DFT results

r2SCAN gives CaC6 [P63/mmc] an E_form of -0.06 eV/atom.

r2SCAN predicts that HgMn2Ti3 [#123] has a largest local moment of 2.89 μ_B, a μ_0M_s of 0.00 T, an absolute spin polarisation at the Fermi level of 0.00 % and a ferromagnetic stabilization energy relative to the lowest competing magnetic order of -43 meV per magnetic atom.

r2SCAN predicts that Cu2Mg4Ca [#136] has a shear modulus G of 22 GPa and a Young's modulus E of 58 GPa.

r2SCAN gives SnSe2 [Pa-3] an E_form of -0.17 eV/atom. When SnSe2 (P-3m1) is measured, the formation enthalpy is -121.34 kJ/mol.